| formula | space group | functional | remark | ΔEf [eV/atom] | experiment |
|---|---|---|---|---|---|
| tetragonal Co3Pd2Si5 | P4/mmm, tetragonal | PET-OMat-S (machine-learned potential) | - | -0.33 | - |
| Ni2BiSbAs2 | P21 | HSE06 | doubtful: it includes the strain energy of another functional's geometry | -0.20 | - |
| rhombohedral Na2LiCu3C6 | R32, rhombohedral | HSE06 | - | 0.29 | - |
| orthorhombic MnPdPtNi | Pmmm, orthorhombic | PBEsol | - | -0.21 | - |
| rhombohedral Ta2Al3Ti2 | R-3m, rhombohedral | rVV10 | - | -0.07 | - |
| orthorhombic Ru4Pt | Immm, orthorhombic | MS-B86bl | doubtful: it includes the strain energy of another functional's geometry | 0.04 | - |
| MgIr2O6 | P42/mnm | PBEsol | - | -1.30 | - |
| PtSn4S10 | P-3m1 | rMS-RPBEl | doubtful: it includes the strain energy of another functional's geometry | -0.27 | - |
| COSe | R3m | r²SCAN+D3(BJ) | - | -0.37 | - |
| hexagonal Ti2Co3Ge | P6_3/mmc, hexagonal | AM05 | doubtful: it includes the strain energy of another functional's geometry | -0.53 | - |
| rhombohedral Ag5HF4 | R-3m, rhombohedral | r2SCAN | - | -0.90 | - |
| tetragonal Tl3BiTe4 | I4/mmm, tetragonal | PET-MAD-S 1.6 (machine-learned potential) | - | -0.30 | - |
| BeZn3SeTe3 | Amm2 | r2SCAN | - | -0.60 | - |
| Li3VTe4 | P-43m | LDA | doubtful: it includes the strain energy of another functional's geometry | -0.52 | - |
| monoclinic Cu3SbTe4 | C2/m, monoclinic | PBEsol | - | 0.02 | - |
| trigonal AsAl3N2P2 | P3m1, trigonal | PBEsol | - | -0.47 | - |
| monoclinic Ge6Se5Te | C2/m, monoclinic | LDA | doubtful: it includes the strain energy of another functional's geometry | -0.17 | - |
| GdNiBi2 | P4/nmm | PET-OMat-S (machine-learned potential) | - | -0.46 | - |
| orthorhombic SrZnGa2 | Cmcm, orthorhombic | PBEsol | - | -0.35 | - |
| NaCl-type ZnS | - | PBEsol+D3(BJ) | - | -0.67 | ZnS (sphalerite, F-43m): formation enthalpy = -205.98 kJ/mol (298.15 K) |
| rhombohedral MgMn2GeO6 | R3, rhombohedral | HSE06 | doubtful: it includes the strain energy of another functional's geometry | -2.03 | - |
| CoAg3Ti3Al | C222 | MACE-MPA-0 (machine-learned potential) | doubtful: it relaxed to a cell whose proportions differ from the given one's by over 8% | 0.05 | - |
| C8H4N2Se2 | P21/c | rVV10 | - | 0.09 | - |
| triclinic C7H7BrO4 | P-1, triclinic | SevenNet-0+D3(BJ) (machine-learned potential) | - | -0.58 | - |
| trigonal Hf6Al2O | P-3m1, trigonal | PBEsol | - | -0.79 | - |
| In3GaBSb5 | R3m | r2SCAN | - | 0.04 | - |
| tetragonal Fe3B2 | P4/mbm, tetragonal | LDA | doubtful: it includes the strain energy of another functional's geometry | -0.36 | - |
| orthorhombic HfVN2 | Pmmn, orthorhombic | AM05 | not the ground state; doubtful: it includes the strain energy of another functional's geometry | -1.40 | - |
| TiPt2Al5 | P2/m | r2SCAN | - | -0.58 | - |
| cubic Ag4CuIn | F-43m, cubic | LDA | - | 0.25 | - |
| tetragonal Sr4Sb2S | I4/mmm, tetragonal | LDA | - | -1.43 | - |
| orthorhombic ZnHg3STe3 | Pmm2, orthorhombic | HSE06 | doubtful: it includes the strain energy of another functional's geometry | -0.33 | - |